DFT results

r²SCAN molecular dynamics predicts that the recoil ejection of Cl from the surface of initially clean Mo(110) surface with Cl at a coverage of 1.2 × 10¹⁴ cm⁻² (single recoil event of 4.639 eV, outermost Cl knocked outward at 0° to the surface normal, 3 Cl-Mo bonds to the substrate, 0.84 nm² supercell at 0 K) has a restoring force on the chlorine atom at t = 10.36 fs of 1.94 eV/Å, a restoring force on the chlorine atom at t = 22.64 fs of 1.93 eV/Å, a restoring force on the chlorine atom at t = 37.2 fs of 1.53 eV/Å, a restoring force on the chlorine atom at t = 51.69 fs of 1.10 eV/Å, a restoring force on the chlorine atom at t = 72.54 fs of 0.64 eV/Å and a restoring force on the chlorine atom at t = 97.24 fs of 0.37 eV/Å. r²SCAN molecular dynamics predicts that the recoil ejection of Cl from the surface of bare amorphous InGaZnO$_{4}$ plus 0.9 HCl/nm² (single recoil event of 4.865 eV, outermost Cl knocked outward at 0° to the surface normal, 2 Cl-Zn bonds to the substrate, 1.16 nm² supercell at 0 K) (remark: the fragment may still share charge with the slab where its flight was stopped; a learned potential made the glass) has a restoring force on the chlorine atom at t = 10.3 fs of 1.99 eV/Å, a restoring force on the chlorine atom at t = 22.3 fs of 1.99 eV/Å, a restoring force on the chlorine atom at t = 34.3 fs of 1.59 eV/Å, a restoring force on the chlorine atom at t = 50.8 fs of 1.07 eV/Å, a restoring force on the chlorine atom at t = 68.8 fs of 0.66 eV/Å and a restoring force on the chlorine atom at t = 89.8 fs of 0.26 eV/Å.